r²SCAN+D3(BJ) predicts that Li substituting for W in 2H-WS2 [P63/mmc] (1 in 8) has a substitution energy of 4.01 eV.
r²SCAN+D3(BJ) predicts that a sheet of TaWS3Se [Pm] (1 layer) (remark: doubtful) has an electron work function of 5.67 eV.
r²SCAN+rVV10 gives a two-dimensional (2D) nanosheet of Ge4SSe2Te [Pm] (layer number N = 1) an average distance from each atom to its closest neighbor of 2.511 Å, a thickness between the outermost atoms of 2.729 Å, a lattice constant a of 3.853 Å and a lattice constant b of 9.044 Å.
DFT (PBEsol) gives the (11-20) surface of InGa4AsSb4 [R3m] (4.3 Å film) a theoretical lowest direct bandgap of 1.310 eV.
HSE03 predicts that the (101) surface of LiBiF4 [I41/a] (9.6 Å film) has an IP of 7.67 eV.
SevenNet-0+D3(BJ) (machine-learned potential) predicts that Hf3S4Se4Ti [Pm] (remark: without LO-TO splitting) has a highest Γ-point phonon frequency of 324 cm^-1.
hybrid DFT (HSE06) predicts that the (010) surface of AlB2GaP4 [Cm] (7.0 Å slab) has a theoretical electronic band gap of 1.41 eV.
DFT (PBEsol) gives Rh substituting for Fe in L12 FePd3 [Pm-3m] (1 in 8) (remark: doubtful) a total magnetization of the cell of 31.38 Bohr magnetons.
DFT (PBEsol) gives the (110) surface of TiFeCuAl [F-43m] (4.1 Å film) a DOS within ~0.2 eV of E_F of 1.086 states/eV per atom.
hybrid DFT (HSE06) gives the (11-20) surface of AuCoO2 [R-3m] (12.9 Å film) an IP of 4.82 eV.
PBEsol+DMFT predicts that a substitutional arsenic impurity at the aluminum site (site 3 of 3) in Al6Fe [Cmcm] (1-in-24 replacement) has a largest paramagnetic-state d-shell local moment at long times of 0.204 Bohr magnetons and a largest unscreened (instantaneous) d-shell local moment of 1.654 Bohr magnetons.
r²SCAN+rVV10 predicts that Li substituting for Cu in CuFeCoGe2 [Pmma] (25% Li) has a DOS within ~0.4 eV of E_F of 0.542 states/eV per atom.